Simulation summary

According to ωB97X-D3(BJ), gaseous Fe(CO)(NO)2⁻ (doublet, anion of: carbonyldinitrosyliron) has a ZPE correction of 0.559 eV, a lowest vibrational frequency in the harmonic approximation of 62 cm-1 and a highest normal-mode frequency (harmonic) of 1974 cm-1.
At the DFT (PBEsol) level, the fcc rhodium (111) junction containing 3.6 hydrogen atoms per square nanometre at the interface (aligned leads with parallel close-packed rows, layers given bottom to top) (remark: the same calculation in r2SCAN missed its lab check; an idealized interface) shows a smallest work of separation among the possible fracture planes of 4.43 J/m².
According to LDA on r2SCAN geometries, the double Shockley stacking fault (6,2) on (0001) in SiC (P63mc) (4H polytype, Zhdanov numbers counted towards the Si face, with 2×10²⁰ free electrons per cm³) (remark: not checked against measurements) has a fault energy per unit area of -52.0 mJ/m².
According to rev-vdW-DF2//r2SCAN+rVV10, atomic O adsorbed on GaAs(110), with one OH on each top Ga and one H on each top As (coverage 0.74 per nm², reacted: OH (with H from the surface, on As)) (remark: not checked against measurements; the surface is metastable, as it has a lower form; other products may be lower) has an adsorption energy with surface reaction, referenced to the gas-phase molecule (exothermic negative) of -5.47 eV.